crystal	space group	theory	result
YNi2Ge	No. 62	r2SCAN meta-GGA	volume per atom 16 A^3/atom
Sr2Cu2TeO6Br2	No. 14	r2SCAN meta-GGA	c-axis hole mass mh,c 10 m₀; hole effective mass along [010] 12 m₀; mh* normal to the bc plane 44 m₀
BaZnGaAl2	I4mm	r2SCAN meta-GGA	unscreened free-carrier plasma energy ħω_p 4.57 eV; minimum Drude plasma frequency over polarization directions 3.06 eV; lowest plasmon frequency 11.80 eV; solar absorptance αs (opaque) 42 %; T_lum (film thickness 10 nm) 17 %; width of the photon-energy range with hyperbolic dispersion 0.00 eV
Mg2InSn2	No. 127	r2SCAN meta-GGA	computed Eg (with SOC) 0.00 eV
La2Ru2Si2B	No. 12	r2SCAN meta-GGA	minimum Ru–B interatomic distance 1.97 Å; minimum Ru–Si interatomic distance 2.37 Å; minimum La–B interatomic distance 2.84 Å
Gd3Pt2In3	No. 189	r2SCAN meta-GGA	electron occupation of the 5s subshell per indium atom 1.1; occupied In 5s band centre relative to EF -5.58 eV; electron occupation of the 5p subshell per indium atom 2.1; occupied In 5p band centre relative to EF -2.37 eV
Ca6Pt2In	No. 71	r2SCAN meta-GGA	bulk modulus B 38 GPa
Li3AmTe3	No. 148	r2SCAN+rVV10	μ0M 0.35 T; P(EF) 100 %
Fr3TeSe	No. 174	r2SCAN+rVV10	distance between nearest selenium atoms 2.41 Å; minimum Fr–Se interatomic distance 3.63 Å; minimum Fr–Te interatomic distance 3.86 Å
Y2Zn	No. 139	r2SCAN meta-GGA	minimum Y–Zn interatomic distance 3.08 Å
Li2PbSnBr6	No. 146	r2SCAN+rVV10	in-plane (ab) electron effective mass 1.4 m₀; electron mass parallel to the c-axis 1.8 m₀
Rb3Ag2CaBr9	No. 164	r2SCAN+rVV10	electric field gradient Vzz at Ag -0.58 ×10²¹ V/m²; EFG asymmetry parameter η at the Ag site 0.00; electric field gradient Vzz at Ca -0.54 ×10²¹ V/m²; EFG asymmetry parameter η at the Ca site 0.00; magnitude of CQ(Ca) 0.537 MHz; frequency of the uppermost Ca NQR line 0.115 MHz
Ba3YAl2O8	No. 13	r2SCAN shifted to the HSE06 gap	computed offset of the absorption onset above the band gap 0.16 eV; E_onset (direct absorption, α = 10/μm) 2.58 eV; α_direct at λ = 589 nm 0.00 per μm; theoretical maximum power conversion efficiency of a 0.5 μm thick solar cell from direct absorption 12.1 %
CaMgZnIn	No. 216	r2SCAN meta-GGA	unscreened free-carrier plasma energy ħω_p 6.06 eV; lowest plasmon frequency 11.81 eV; −Re(ε)/Im(ε) at a wavelength of 633 nm 1.3; solar absorptance αs (opaque) 27 %; T_lum (film thickness 10 nm) 29 %; average interband ε₂ between 800 and 2500 nm 40
RbK2UTe4	No. 10	r2SCAN+rVV10	separation of the two highest valence bands in the VBM spin channel 0.26 eV
Nb4MnSi3	No. 140	r2SCAN meta-GGA	volume per atom 15 A^3/atom